DFT results

r²SCAN with half a core hole run on a-InGaZnO (In:Ga:Zn = 2:3:1), O atom (neighbours Ga at 2.01 Å (which has 5 O), In at 2.04 Å (5 O), Ga at 2.08 Å (5 O), Ga at 2.18 Å (5 O)), defect-free, quenched sample 1, 1 eV broadening, energy scale calibrated to ZnO's measured peak (remark: not checked against measurements; a learned potential made the glass) finished: maximum cross-section σ_max of the 1st of 4 O K-edge absorption peaks = 1.25 Mb, O K-edge XANES peak height (absolute cross section, 2nd of 4 peaks) = 0.76 Mb, O K-edge XAS peak height (absolute cross section, 3rd of 4 peaks) = 0.78 Mb, photoabsorption cross-section σ at O K-edge peak 4 of 4 = 0.70 Mb
r²SCAN with a full core hole run on amorphous In-Ga-Zn oxide (In:Ga:Zn = 3:2:1), O atom (neighbours Ga at 1.90 Å (which has 5 O), In at 2.10 Å (6 O), In at 2.15 Å (6 O)), defect-free, quenched sample 3, 1 eV broadening, energy scale calibrated to ZnO's measured peak (remark: not checked against measurements; a learned potential made the glass) finished: maximum cross-section σ_max of the 1st of 3 O K-edge absorption peaks = 0.92 Mb, O K-edge XANES peak height (absolute cross section, 2nd of 3 peaks) = 0.91 Mb, O K-edge XAS peak height (absolute cross section, 3rd of 3 peaks) = 0.33 Mb
r²SCAN with a full core hole run on amorphous InZnO_x (In/Zn = 2/1), O atom (neighbours In at 2.11 Å (which has 5 O), In at 2.13 Å (5 O), In at 2.32 Å (5 O), In at 2.33 Å (6 O)), defect-free, quenched sample 3, 1 eV broadening, energy scale calibrated to ZnO's measured peak (remark: not checked against measurements; a learned potential made the glass) finished: peak photoabsorption cross section in the single-peaked O K-edge spectrum = 1.30 Mb
r²SCAN with half a core hole run on amorphous Ga-Zn oxide (Ga:Zn = 1:1), O atom (neighbours Ga at 1.84 Å (which has 4 O), Zn at 1.90 Å (4 O), Zn at 1.94 Å (4 O)), defect-free, quenched sample 8, 1 eV broadening, energy scale calibrated to ZnO's measured peak (remark: not checked against measurements; a learned potential made the glass) finished: maximum cross-section σ_max of the 1st of 2 O K-edge absorption peaks = 1.46 Mb, O K-edge XANES peak height (absolute cross section, 2nd of 2 peaks) = 0.57 Mb
r²SCAN with a full core hole run on amorphous In-Zn oxide (In:Zn = 1:3), O atom (of a hydroxyl; neighbours Zn at 2.02 Å (which has 4 O), Zn at 2.06 Å (4 O), In at 2.20 Å (5 O); H at 0.990 Å; 0.99 Å from the defect) at interstitial H (charge +1; as a hydroxyl; nearest metals Zn at 2.4 Å, Zn at 2.4 Å, Zn at 2.6 Å, Zn at 2.6 Å and In at 2.6 Å), 1 eV broadening, energy scale calibrated to ZnO's measured peak (remark: not checked against measurements; a learned potential made the glass) finished: peak photoabsorption cross section in the single-peaked O K-edge spectrum = 1.59 Mb
LAK with a full core hole on r²SCAN geometries run on a-InGaZnO (In:Ga:Zn = 3:1:1), O atom (of a hydroxyl; neighbours In at 2.18 Å (which has 6 O), In at 2.23 Å (5 O), In at 2.32 Å (5 O); H at 0.998 Å; 1.0 Å from the defect) at interstitial H (charge +1; as a hydroxyl; nearest metals In at 2.6 Å, Ga at 2.7 Å, In at 2.7 Å, In at 2.9 Å and In at 3.0 Å), 1 eV broadening, energy scale calibrated to ZnO's measured peak (remark: not checked against measurements; a learned potential made the glass) finished: maximum cross-section σ_max of the 1st of 2 O K-edge absorption peaks = 0.89 Mb, O K-edge XANES peak height (absolute cross section, 2nd of 2 peaks) = 1.22 Mb
LAK with a full core hole on r²SCAN geometries run on amorphous In-Ga oxide (In:Ga = 3:1), O atom (neighbours In at 2.10 Å (which has 5 O), In at 2.20 Å (5 O), In at 2.24 Å (5 O), In at 2.36 Å (6 O)), defect-free, quenched sample 7, 1 eV broadening, energy scale calibrated to ZnO's measured peak (remark: not checked against measurements; a learned potential made the glass) finished: maximum cross-section σ_max of the 1st of 2 O K-edge absorption peaks = 1.22 Mb, O K-edge XANES peak height (absolute cross section, 2nd of 2 peaks) = 0.66 Mb
r²SCAN with half a core hole run on amorphous Ga-Zn oxide (Ga:Zn = 1:5), O atom (neighbours Zn at 1.87 Å (which has 4 O), Zn at 1.91 Å (4 O), Zn at 2.01 Å (4 O), Zn at 2.02 Å (4 O)), defect-free, quenched sample 6, 1 eV broadening, energy scale calibrated to ZnO's measured peak (remark: not checked against measurements; a learned potential made the glass) finished: maximum cross-section σ_max of the 1st of 3 O K-edge absorption peaks = 1.29 Mb, O K-edge XANES peak height (absolute cross section, 2nd of 3 peaks) = 0.64 Mb, O K-edge XAS peak height (absolute cross section, 3rd of 3 peaks) = 0.62 Mb
r²SCAN with half a core hole run on amorphous In-Ga-Zn oxide (In:Ga:Zn = 5:1:6), O atom (neighbours Zn at 1.97 Å (which has 4 O), In at 2.20 Å (3 O), In at 2.23 Å (6 O), In at 2.41 Å (6 O); 2.62 Å from the defect) at an O vacancy (charge 0; the missing O was bonded to 1 In and 2 Zn; nearest metals In at 1.3 Å, Zn at 1.7 Å, Zn at 2.7 Å, Zn at 2.8 Å and Zn at 3.2 Å), 1 eV broadening, energy scale calibrated to ZnO's measured peak (remark: not checked against measurements; a learned potential made the glass; includes a lasting rearrangement of the glass) finished: maximum cross-section σ_max of the 1st of 3 O K-edge absorption peaks = 1.31 Mb, O K-edge XANES peak height (absolute cross section, 2nd of 3 peaks) = 1.02 Mb, O K-edge XAS peak height (absolute cross section, 3rd of 3 peaks) = 0.41 Mb
LAK with a full core hole on r²SCAN geometries run on amorphous In-Ga-Zn oxide (In:Ga:Zn = 1:3:6), O atom (of a hydroxyl; neighbours Ga at 1.87 Å (which has 5 O), Zn at 2.05 Å (4 O); H at 1.022 Å; 1.02 Å from the defect) at interstitial H (charge +1; as a hydroxyl; nearest metals Ga at 2.4 Å, Ga at 2.5 Å, Zn at 2.6 Å, Zn at 2.7 Å and Ga at 2.9 Å), 1 eV broadening, energy scale calibrated to ZnO's measured peak (remark: not checked against measurements; a learned potential made the glass) finished: maximum cross-section σ_max of the 1st of 3 O K-edge absorption peaks = 0.69 Mb, O K-edge XANES peak height (absolute cross section, 2nd of 3 peaks) = 0.71 Mb, O K-edge XAS peak height (absolute cross section, 3rd of 3 peaks) = 1.47 Mb
r²SCAN with a full core hole run on amorphous InGaO_x (In/Ga = 2/1), O atom (neighbours In at 2.08 Å (which has 5 O), In at 2.18 Å (6 O), In at 2.18 Å (6 O), In at 2.25 Å (6 O)), defect-free, quenched sample 4, 1 eV broadening, energy scale calibrated to ZnO's measured peak (remark: not checked against measurements; a learned potential made the glass) finished: maximum cross-section σ_max of the 1st of 2 O K-edge absorption peaks = 1.14 Mb, O K-edge XANES peak height (absolute cross section, 2nd of 2 peaks) = 0.99 Mb
r²SCAN with a full core hole run on amorphous In-Ga-Zn oxide (In:Ga:Zn = 2:1:2), O atom (neighbours Ga at 1.83 Å (which has 4 O), Ga at 1.93 Å (5 O), In at 2.30 Å (5 O), In at 2.58 Å (7 O)), defect-free, quenched sample 5, 1 eV broadening, energy scale calibrated to ZnO's measured peak (remark: not checked against measurements; a learned potential made the glass) finished: maximum cross-section σ_max of the 1st of 3 O K-edge absorption peaks = 1.18 Mb, O K-edge XANES peak height (absolute cross section, 2nd of 3 peaks) = 0.75 Mb, O K-edge XAS peak height (absolute cross section, 3rd of 3 peaks) = 0.66 Mb